First-principles data

According to LAK on r2SCAN geometries, a Zn atom (bonded to 5 O at 1.97 to 2.42 Å) in a-InGaZnO4 (cooling rate 3 K/ps) (defect-free, melt-quenched sample 3) (remark: such values missed their lab check; a learned potential made the glass) has a C_Q(⁶⁷Zn) of 21.4 MHz.